Calculated properties

tetragonal CaPd2Ga2 (space group I4/mmm, tetragonal); r²SCAN; R at λ = 450 nm 54 %; R at λ = 550 nm 70 %; R at λ = 633 nm 73 %; R at λ = 650 nm 74 %
rhombohedral SrCaIrSi (space group R3m, rhombohedral); r2SCAN+rVV10; R at λ = 450 nm 46 %; R at λ = 550 nm 55 %; R at λ = 633 nm 44 %; R at λ = 650 nm 47 %